Simulation summary

Formula	Space group	Theory	Lowest optical phonon frequency at Γ (imaginary shown as negative) [1/cm]
HfPd2Ni	I4/mmm	PET-OMat-S (machine-learned potential)	121.5